According to DFT (PBEsol), Be$_{3}$CdSe$_{6}$Zn$_{2}$ (P3m1) has an atomic volume of 20.4 Å³/atom.

At the HISS level, Au$_{2}$Cu$_{2}$Sn (I4mm) shows an atomic volume of 16.6 Å³/atom.